Calculated properties

## TlTi5Se8 in C2/m, at 3 GPa
GFN1-xTB (tight binding) results
remark: doubtful: it relaxed to a cell whose proportions differ from the given one's by over 8%
average DOS within approximately ±0.4 eV of the Fermi level: 1.641 states/eV per atom

## ordered Hf0.5Zr0.5O2 in P-4m2, +1.5% shear deformation between [001] and [110]
MACE-MPA-0+D3(BJ) (machine-learned potential) results
E_strained − E_unstrained: 0.049 meV per atom
shearing stress: 0.102 GPa

## La2Se2HI in Pmm2
MACE-MPA-0+D3(BJ) (machine-learned potential) results
bulk modulus: 46 GPa

## Sn2HfSiO8 in P2/m
SevenNet-l3i5 (machine-learned potential) results
bulk modulus: 207 GPa